Sr2GaGeN (P21/m), O on N's site; HSE; transition level above valence band (+1/0): 0.47 eV; transition level below conduction band (+1/0): 0.02 eV